Computed values

According to r2SCAN, Sm2SiO4Se [Pbcm] has a phonon mean free path at 50% cumulative lattice thermal conductivity at room temperature (BTE, r2SCAN) of 14.8 nm and a four-phonon contribution to the total scattering rate of heat-carrying phonons at room temperature (BTE, r2SCAN) of 4.8 %. According to Boltzmann equation in the hybrid HSE06, Cu6ZnFe2Sn3S12 [I-4] (temperature: 300) (remark: without scattering by spins, k-mesh untested) has a direction-averaged lattice thermal conductivity κ_lat at room temperature from the HSE06 phonon BTE of 6.95 W/mK, a phonon thermal conductivity κph in the direction where it is lowest, from the Boltzmann equation with HSE06 at room temperature of 6.48 W/mK and a κL,max/κL,min at room temperature (HSE06, BTE) of 1.11. At the vdW-DF-cx level, CuAlP2Se6 [R3] shows an average volume per atom of 21.8 Å³/atom. According to r2SCAN+U, PdCrF6 [P-1] has a maximum local magnetic moment of 2.29 μB, a saturation magnetic polarisation Js of 0.00 T and an energy of the lowest non-ferromagnetic order relative to the ferromagnetic state of -31 meV per magnetic atom. According to r2SCAN, Na4GeO4 [P-1] has a κ_lat along the a axis at room temperature from the phonon Boltzmann equation in r2SCAN of 3.36 W/mK, a BTE-calculated b-direction phonon thermal conductivity κph at room temperature in r2SCAN of 3.45 W/mK, a κL,c(300 K) from DFT (r2SCAN) + phonon BTE of 3.47 W/mK, a phonon mean free path at 50% cumulative lattice thermal conductivity at room temperature (BTE, r2SCAN) of 18.2 nm, a direction-averaged phonon thermal conductivity of the isotopically pure crystal at room temperature from the Boltzmann transport equation with r2SCAN of 3.41 W/mK and a four-phonon contribution to the total scattering rate of heat-carrying phonons at room temperature (BTE, r2SCAN) of 8.0 %. At the r2SCAN level, Sc4NiBi2 [I4/mcm] shows a shear modulus of 37 GPa and a Young's modulus of 91 GPa. At the r2SCAN+rVV10 level, a (100)-oriented surface of HgSb2 [I4122] shows a workfunction of 4.49 eV. At the phonons alone in PBEsol, at 300 K level, rocksalt YAs shows an electron mean free path at room temperature of 27.6 nm. According to r2SCAN, ScZrCoSi2 [C2/m] has a K0 of 142 GPa. At the r2SCAN level, MoFe2B4 [Immm] shows a magnetization M of 0.00 μ_B/atom. At the r2SCAN level, Sc3Ir2In3 [P-62m] shows an average volume per atom of 19.7 Å³/atom. At the r2SCAN level, Nb2SiC [P63/mmc] shows a mass per unit volume of 6.74 g cm⁻³, an energy above the convex hull of competing phases of 65 meV per atom, a cohesive energy per atom of 6.90 eV per atom and a N(EF) of 0.30 per eV per atom.